Computed values

| Compound | Symmetry | Case | Functional | Remark | Result |
|---|---|---|---|---|---|
| β-silicon nitride | - | v_N-v_Si complex, charge state -3, at the N site with 3 Si neighbors at 1.73 Å | r2SCAN | such values missed their lab check | initial-state N 1s binding-energy shift from the perfect crystal (one atom 2.2 Å from the defect's centre) -3.58 eV; initial-state N 1s binding-energy shift from the perfect crystal (mean over 2 atoms 2.3 Å from the defect's centre) -3.89 eV; initial-state N 1s binding-energy shift from the perfect crystal (one atom 2.7 Å from the defect's centre) -1.30 eV; initial-state N 1s binding-energy shift from the perfect crystal (mean over 2 atoms 3.0 Å from the defect's centre) -1.38 eV; initial-state N 1s binding-energy shift from the perfect crystal (mean over 2 atoms 3.1 Å from the defect's centre) -1.19 eV; initial-state N 1s binding-energy shift from the perfect crystal (mean over 2 atoms 3.4 Å from the defect's centre) -1.14 eV |
| wurtzite aluminum nitride | P63mc | B_Al-v_Al complex, q = -3 | r2SCAN | such values missed their lab check | initial-state N 1s binding-energy shift from the perfect crystal (one atom 1.1 Å from the defect's centre) -2.44 eV; initial-state N 1s binding-energy shift from the perfect crystal (mean over 2 atoms 2.3 Å from the defect's centre) -1.07 eV; initial-state N 1s binding-energy shift from the perfect crystal (one atom 2.6 Å from the defect's centre) -2.99 eV; initial-state N 1s binding-energy shift from the perfect crystal (one atom 2.8 Å from the defect's centre) -2.53 eV; initial-state N 1s binding-energy shift from the perfect crystal (one atom 3.2 Å from the defect's centre) -1.10 eV; initial-state N 1s binding-energy shift from the perfect crystal (one atom 3.5 Å from the defect's centre) -2.85 eV |
| wurtzite GaN | P63mc | Ge on N's site, charge -1 | r2SCAN | such values missed their lab check | initial-state N 1s binding-energy shift from the perfect crystal (mean over 9 atoms 3.3 Å from the defect's centre, the lower in value of 2 sorts there) -0.50 eV; initial-state N 1s binding-energy shift from the perfect crystal (one atom 3.3 Å from the defect's centre, the higher in value of 2 sorts there) -0.47 eV |